With MEAM (force field), we obtain for B2 NiMn (space group Pm-3m) (+3% strain applied along the [111] axis) an energy relative to the unstrained cell of 6.957 meV/atom and a uniaxial stress, positive in tension of 6.205 GPa. With HSE, we obtain for BaCoCu2O4 (space group P4/mmm) (remark: doubtful: the cells may be in different spin or electronic states, so their differences needn't come from the stated change) a magnetic moment of 0.38 μB/atom.